Simulation summary

Compound & Symmetry & System & Theory & Result \\
\hline
GaInPSb & No. 47 & - & vdW-DF3-opt2 & density of states within about 0.2 eV of the Fermi level 0.491 states/eV per atom; mean Fermi velocity 8.084 10⁵ m/s \\
Se$_{2}$Te$_{2}$Y$_{3}$ & No. 12 & - & r2SCAN & density 5.417 g/cm³; mean distance to the nearest neighbour 2.936 Å; lattice constant a 13.73 Å; lattice constant b 4.149 Å; lattice constant c 7.401 Å; β of the conventional cell 98.70 ° \\
As$_{5}$Ga & No. 9 & at 6 GPa & LDA (VWN) & computed band gap 0.0 eV \\
HgP2 & P63/mmc & +3% biaxial strain in the (0001) plane & rev-vdW-DF2 & density of states within about 0.2 eV of the Fermi level 0.094 states/eV per atom; energy relative to the unstrained cell 14.29 meV/atom; mean in-plane stress, positive in tension 2.921 GPa \\